First-principles data

Within PBEsol, Al1 Te3 Y4 (P2/c) is found to have a mean atomic volume of 28 Å³/atom.
Within r2SCAN0, Ba7 Ca8 Cd1 O16 (Pmn2_1) is found to have a heat of formation of -2.8 eV/atom.
Cr1 O4 W1 (P2_1/c) was studied in r2SCAN+U, where its heat of formation equals -2.3 eV/atom.
the (10-12) Bi1 Cl3 S4 W2 surface (P312) was studied in r²SCAN (remark: may be polar), where its γ_surf equals 0.5 J m-2.
K2 Pt4 Sn3 Te4 Y2 Zr3 (I-4m2) was studied in r2SCAN+rVV10, where its ρ equals 7.52 g/cm^3, its cohesive energy E_c equals 5.30 eV/atom and its DOS at the Fermi level equals 0.044 per eV per atom.
Within r²SCAN, EuNi2As2 (P4/nmm) is found to have a ρ of 8.40 g/cm^3, an E_compound − E_competing phases of -24 meV atom⁻¹, a cohesive energy E_c of 4.24 eV/atom and a DOS at the Fermi level of 0.76 per eV per atom.
Within r²SCAN, Al2 Ru1 Zn1 (Fm-3m) is found to have a ρ of 6.67 g/cm^3, a cohesive energy E_c of 4.04 eV/atom and a DOS at the Fermi level of 0.478 per eV per atom.
O4 Si1 V2 (Fd-3m) was studied in r2SCAN+U, where its mean atomic volume equals 10 Å³/atom.